DFT results

Task: estimate the HSE result for C on N's site next to P on Si's site in beta-Si3N4 [P63/m] (in its lowest form at each charge) (remark: the pair may not be bound; not checked against measurements).
Answer: (0/-2) charge transition level above the VBM at -1.5% hydrostatic volume change 4.872 eV, (0/-2) charge transition level above the VBM at +1.5% hydrostatic volume change 4.733 eV, Fermi level above EV at which the stable charge state changes between 0 and -2, with -2% biaxial strain in the (001) plane 4.996 eV, Fermi level above EV at which the stable charge state changes between 0 and -2, with +2% biaxial strain in the (001) plane 4.554 eV, CTL (0/-2) from the valence band edge at -1% strain, [100] uniaxial loading, most favourable orientation 4.810 eV and CTL (0/-2) from the valence band edge at +1% strain, [100] uniaxial loading, most favourable orientation 4.759 eV

Task: estimate the HSE result for a defect pair of a N interstitial and a N interstitial in wurtzite gallium nitride (ground-state structure at each charge state q) (remark: not checked against measurements).
Answer: (+2/+1) charge transition level above the VBM at -1.5% hydrostatic volume change 1.752 eV, (+2/+1) charge transition level above the VBM at +1.5% hydrostatic volume change 1.797 eV, Fermi level above EV at which the stable charge state changes between +2 and +1, with -2% biaxial strain in the (001) plane 1.686 eV, Fermi level above EV at which the stable charge state changes between +2 and +1, with +2% biaxial strain in the (001) plane 1.718 eV, CTL (+2/+1) from the valence band edge at -1% strain, [100] uniaxial loading, most favourable orientation 1.696 eV and CTL (+2/+1) from the valence band edge at +1% strain, [100] uniaxial loading, most favourable orientation 1.738 eV

Task: estimate the HSE result for a defect pair of Ti incorporated on the Hf sublattice and N incorporated on the O sublattice in baddeleyite-type hafnium oxide (ground-state structure at each charge state q) (remark: the supercell may bias an open shell's anisotropy; its two charges lie on unlike sites or axes; not checked against measurements).
Answer: (+2/-1) charge transition level above the VBM at -1.5% hydrostatic volume change 1.917 eV, (+2/-1) charge transition level above the VBM at +1.5% hydrostatic volume change 1.925 eV, Fermi level above EV at which the stable charge state changes between +2 and -1, with -2% biaxial strain in the (001) plane 1.984 eV, Fermi level above EV at which the stable charge state changes between +2 and -1, with +2% biaxial strain in the (001) plane 1.912 eV, Fermi level above EV at which the stable charge state changes between +2 and -1, at -1% strain under uniaxial stress along [100] 1.940 eV and Fermi level above EV at which the stable charge state changes between +2 and -1, at +1% strain under uniaxial stress along [100] 1.893 eV

Task: estimate the HSE result for Cr incorporated on the Al sublattice in w-aluminum nitride (ground-state structure at each charge state q) (remark: not checked against measurements).
Answer: (0/-1) charge transition level above the VBM at -1.5% hydrostatic volume change 3.668 eV, (0/-1) charge transition level above the VBM at +1.5% hydrostatic volume change 3.543 eV, Fermi level above EV at which the stable charge state changes between 0 and -1, with -2% biaxial strain in the (001) plane 3.876 eV, Fermi level above EV at which the stable charge state changes between 0 and -1, with +2% biaxial strain in the (001) plane 3.297 eV, CTL (0/-1) from the valence band edge at -1% strain, [100] uniaxial loading, most favourable orientation 3.682 eV and CTL (0/-1) from the valence band edge at +1% strain, [100] uniaxial loading, most favourable orientation 3.576 eV

Task: estimate the HSE result for Ag incorporated on the Hf sublattice in ordered Hf0.5Zr0.5O2 [Pc] (ordered alloy, ground-state structure in each charge state) (remark: the supercell may bias an open shell's anisotropy; not checked against measurements).
Answer: (-2/-3) charge transition level above the VBM at -1.5% hydrostatic volume change 2.951 eV, (-2/-3) charge transition level above the VBM at +1.5% hydrostatic volume change 2.677 eV, Fermi level above EV at which the stable charge state changes between -2 and -3, with -2% biaxial strain in the (001) plane 3.034 eV, Fermi level above EV at which the stable charge state changes between -2 and -3, with +2% biaxial strain in the (001) plane 2.534 eV, Fermi level above EV at which the stable charge state changes between -2 and -3, at -1% strain under uniaxial stress along [100] 2.823 eV and Fermi level above EV at which the stable charge state changes between -2 and -3, at +1% strain under uniaxial stress along [100] 2.795 eV

Task: estimate the HSE result for a defect pair of the O interstitial and a C interstitial in 4H-silicon carbide [P6_3mc] (ground-state structure at each charge state q) (remark: not checked against measurements).
Answer: (+1/0) charge transition level above the VBM at -1.5% hydrostatic volume change 1.945 eV, (+1/0) charge transition level above the VBM at +1.5% hydrostatic volume change 1.969 eV, Fermi level above EV at which the stable charge state changes between +1 and 0, with -2% biaxial strain in the (001) plane 1.941 eV, Fermi level above EV at which the stable charge state changes between +1 and 0, with +2% biaxial strain in the (001) plane 1.777 eV, CTL (+1/0) from the valence band edge at -1% strain, [100] uniaxial loading, most favourable orientation 1.902 eV and CTL (+1/0) from the valence band edge at +1% strain, [100] uniaxial loading, most favourable orientation 1.902 eV

Q: What does HSE give for Zn incorporated on the Ga sublattice in beta-gallium oxide (ground-state structure at each charge state q) (remark: the supercell may bias an open shell's anisotropy; its two charges lie on unlike sites or axes; not checked against measurements)?
A: The (0/-1) charge transition level above the VBM at -1.5% hydrostatic volume change is 0.985 eV, the (0/-1) charge transition level above the VBM at +1.5% hydrostatic volume change is 0.968 eV, the Fermi level above EV at which the stable charge state changes between 0 and -1, with -2% biaxial strain in the (001) plane is 1.002 eV, the Fermi level above EV at which the stable charge state changes between 0 and -1, at -1% strain under uniaxial stress along [100] is 0.987 eV and the Fermi level above EV at which the stable charge state changes between 0 and -1, at +1% strain under uniaxial stress along [100] is 0.962 eV.

Task: estimate the HSE result for an O substitutional in silicon-I (ground-state structure at each charge state q) (remark: a charge isn't stable at this strain).
Answer: (+1/0) charge transition level above the VBM at -1.5% hydrostatic volume change -0.075 eV, ε(+1/0) − E_VBM at -2% (001) biaxial strain, lowest-energy orientation -0.499 eV, ε(+1/0) − E_VBM at +2% (001) biaxial strain, lowest-energy orientation -0.062 eV and CTL (+1/0) from the valence band edge at -1% strain, [110] uniaxial loading, most favourable orientation -0.098 eV

Task: estimate the HSE result for N on O's site next to interstitial Cu in alpha-Al2O3 [R-3c] (in its lowest form at each charge) (remark: the supercell may bias an open shell's anisotropy; not checked against measurements).
Answer: (+1/0) charge transition level above the VBM at -1.5% hydrostatic volume change 3.861 eV, (+1/0) charge transition level above the VBM at +1.5% hydrostatic volume change 3.836 eV, Fermi level above EV at which the stable charge state changes between +1 and 0, with -2% biaxial strain in the (001) plane 3.900 eV, Fermi level above EV at which the stable charge state changes between +1 and 0, with +2% biaxial strain in the (001) plane 3.560 eV, CTL (+1/0) from the valence band edge at -1% strain, [100] uniaxial loading, most favourable orientation 3.876 eV and CTL (+1/0) from the valence band edge at +1% strain, [100] uniaxial loading, most favourable orientation 3.807 eV